Crystal & Space group & Case & Functional & Theoretical band gap [eV] & experiment \\
\hline
Y-Cu-Al compound YCuAl5 & P4/mmm, #123 & - & HSEsol & 0.0 & - \\
ZrSnSSe3 & P3m1, #156 & pressure: 1.5 GPa & DD-RSH-CAM+SOC & 1.0 & - \\
trigonal Se & P3121 & +0.75% uniaxial strain along [1-100] & MS-B86bl & 1.6 & unstrained Se (P3121): band gap = 1.8 eV (298 K) \\
B4P2AsSb & R3m, #160 & - & r2SCAN & 0.5 & - \\
KCuSe (potassium copper selenide) & P63/mmc, #194 & - & HSE12 & 1.7 & - \\
SnHg4Se5 & I-4 & on the lattice of SnCd4Se5 & B3LYP & 1.5 & - \\
LaLuCo2Si2 (lanthanum lutetium cobalt silicide) & Imma, #74 & uniaxial strain ∥ [100]: +2.4% & r²SCAN+rVV10+SOC & 0.0 & - \\
Pt9CdIn2 & P-3m1 & - & MS-PBEl & 0.0 & - \\